Computed values

Compound & Space group & System & Functional & Remark & Result \\
\hline
corundum (alumina) & - & Hf substitutional on Al (Hf_Al), neutral, 1 unpaired electron & r²SCAN & - & distance from Hf to O (the 3 nearest O) 2.01 Å; stretching force constant between Hf and O (the 3 nearest O) 11.9 eV/Å²; distance from Hf to O (the 4th to 6th nearest O) 2.18 Å; stretching force constant between Hf and O (the 4th to 6th nearest O) 7.1 eV/Å² \\
non-crystalline In–Ga–Zn oxide with [In]:[Ga]:[Zn] = 3:1:2 & - & O atom (bonded to 2 In and 1 Ga; 3.85 Å from the defect) at interstitial H (charge +1; as a hydroxyl; nearest metals Ga at 2.7 Å, In at 2.8 Å, In at 2.8 Å, In at 2.8 Å and Zn at 2.9 Å) & HSE06 on r2SCAN geometries & such values missed their lab check; a learned potential made the glass; includes a lasting rearrangement of the glass & quadrupole coupling C_Q of ¹⁷O 4.02 MHz \\
aqueous conversion of [Ga(C3H5NO2S)(H2O)3]⁺ (octahedral, singlet, ligand bound by 1 amine N, 1 carboxyl O and 1 thiol S) to [Ga(C3H6NO2S)(OH)(H2O)3]⁺ (octahedral, singlet, ligand bound by 1 amine N and 1 carboxyl O, protonated at thiol S) & - & balanced by liquid water; ligand, in any protonation state: L-cysteinate & ωB97M-V/SMD//B3LYP-D4 with 12 explicit outer waters and a learned potential's vibrations & not checked against measurements; unsure by about 10 kJ/mol & standard Gibbs energy change at 25 °C 6.0 kJ/mol \\
a-HfO2 slab with 6.7 surface OH per nm² & - & inhibitor layer of ethanol (bound by EtOH + OH* → C2H5O* + H2O), 1.19 nm² cell & r2SCAN+rVV10 & this method missed its lab check on layers' densities and losses; one patch of a glass that a learned potential made & reaction energy per added molecule (from 5 to 5.9 per nm²) 0.05 eV; reaction energy per added molecule (from 5.9 to 6.7 per nm²) 1.09 eV \\
α-cristobalite SiO2(101) with 2.4 OSiMe3 and 2.4 OH per nm² & - & Hf atom (bonded to 4 Cl, and to O of the surface) of intact adsorbed HfCl4, coverage 0.61 per nm² & HSE06 ΔSCF on r2SCAN+rVV10 geometries & not checked against measurements; one of several forms of this termination; less sure for a transition metal in a compound & core-level Hf 4f7/2 binding-energy shift (relative to Hf bonded to 4 Cl in gaseous HfCl4) -1.51 eV \\
ZrO2 (polar orthorhombic Pca2₁) doped with Zn on 3.12% of the cation sublattice and charge-balanced by vacancies on 1.56% of O sites & - & (111) film at 0% biaxial strain, one quasi-random Zr31ZnO63 cell & r2SCAN+rVV10 & not checked against measurements & mean static permittivity (at fixed strain) 25.2; static permittivity normal to the film (at fixed strain) 25.4; mean optical permittivity 5.01; static permittivity along the long axis a (at fixed strain) 21.2; static permittivity along b (at fixed strain) 26.5; static permittivity along the polar axis c (at fixed strain) 27.8 \\
Cu & Fm-3m & under a constant hydrostatic pressure of 4 GPa, in shear on (111) along [11-2], other stresses relaxed, stress and strain counted from the hydrostatic state & r²SCAN & not checked against measurements & ideal shear strength (first peak of the true stress) 2.50 GPa; engineering shear strain at the peak stress 14 % \\
bare Ir(111) & - & reaction Ru(tmm)(CO)3 → C7H5O3Ru* + H* (by C-H scission; Ru(tmm)(CO)3 = tricarbonyl(trimethylenemethane)ruthenium), 1.02 nm² cell & r2SCAN+rVV10 & this method missed its lab check on barriers; the adsorbed molecule has a nearly broken bond & activation barrier (from the adsorbed state) 0.63 eV \\